Formula & Symmetry & System & expt. & Theory & Remark & Formation energy per atom [eV per atom] \\
\hline
BiBa3N & P63/mmc & - & - & DFT (PBEsol) & - & -0.9 \\
ordered Ga0.75Al0.25P0.5As0.5 & Cm & - & - & MS2 & doubtful: it includes the strain energy of another functional's geometry & -0.4 \\
TiMo & Cmmm & - & - & DFT (LDA) & doubtful: it includes the strain energy of another functional's geometry & -0.1 \\
ordered Ba0.5Sr0.5Si2 & I-4m2 & - & - & vdW-DF-cx & doubtful: it includes the strain energy of another functional's geometry & -0.5 \\
Al5N3As2 & I-4m2 & - & - & SevenNet-0 (machine-learned potential) & doubtful: it relaxed to a cell whose proportions differ from the given one's by over 8% & -0.8 \\
Al3PN2 & Cmc21 & - & - & DFT (PBE) & - & -1.0 \\
ordered Sn0.5Si0.25Ge0.25Se2 & - & two-dimensional (2D) nanosheet & - & MACE-MPA-0 (machine-learned potential) & - & -0.3 \\
Zr3Ti3NiAl2 & Amm2 & - & - & SCAN & doubtful: it includes the strain energy of another functional's geometry & -0.3 \\
Ge3Si2C & Imm2 & - & - & DFT (r2SCAN) & - & 0.2 \\
Mg9ZnCd2O12 & C2/m & - & - & MACE-MPA-0 (machine-learned potential) & - & -2.4 \\
B3As2Sb & P3m1 & - & - & DFT (r2SCAN) & - & 0.1 \\
HfSnO4 & Cmmm & - & - & DFT (PBE) & doubtful: it includes the strain energy of another functional's geometry & -2.6 \\
Sc2ZnSnO6 & R3 & - & - & SevenNet-0 (machine-learned potential) & - & -2.5 \\
Hf3Zr2N5 & C2/m & - & - & SevenNet-0 (machine-learned potential) & - & -1.8 \\
LiAgPdH2 & Cmcm & - & - & DFT (PBEsol) & doubtful: it includes the strain energy of another functional's geometry & -0.2 \\
Ta5NbC3N3 & Amm2 & - & - & PET-OMAD-S (machine-learned potential) & - & -0.8 \\
ordered Hf0.5Ti0.5Si & Pmc21 & - & - & DFT (LDA) & doubtful: it includes the strain energy of another functional's geometry & -0.8 \\
IrPtGeSi & Pm & - & - & PET-MAD-S 1.6 (machine-learned potential) & - & -0.6 \\
LiSbTe2 & P-3m1 & - & - & optB88-vdW & - & -0.5 \\
CdInGaSe4 & I-4 & - & - & DFT (PBE) & - & -0.6 \\
β-magnesium chloride & - & - & MgCl2 (CdCl2 type, R-3m): formation enthalpy -642 kJ/mol, or -2.22 eV/atom & PBE+D3 & - & -2.0 \\
Hg4ZnCdTe6 & C2 & - & - & DFT (PBE) & - & -0.2 \\
TaCr2 & P63/mmc & - & TaCr2 (phase not stated): formation enthalpy -6.45 kcal/mol, or -0.0932 eV/atom (298 K) & MACE-MPA-0 (machine-learned potential) & - & -0.1 \\
Ni2Cu5 & C2/m & - & - & DFT (r2SCAN) & - & 0.0 \\
LiNiP & P4/nmm & - & - & DFT (PBE) & - & -0.6 \\
rutile hafnium oxide & - & - & HfO2 (monoclinic, P21/c): formation enthalpy -1144.7 kJ/mol, or -3.9547 eV/atom (298 K) & revPBE & - & -3.4 \\
ordered In0.2Ga0.8As0.8Sb0.2 & R3m & - & - & PBE+D3(BJ) & doubtful: it includes the strain energy of another functional's geometry & -0.2 \\
Y3Ga4AlN8 & C222 & - & - & SevenNet-l3i5+D3(BJ) (machine-learned potential) & - & -0.9 \\
GaAl2 & C2/c & - & - & DFT (LDA) & doubtful: it includes the strain energy of another functional's geometry & 0.0 \\
Li3Ga2 & R-3m & - & - & DFT (PBE) & doubtful: it includes the strain energy of another functional's geometry & -0.3 \\
Cd3GeS4 & R3m & - & - & DFT (PBE) & - & -0.6 \\
ordered Sc0.25In0.25Al0.5N & P3m1 & - & - & DFT (PBEsol) & - & -1.1 \\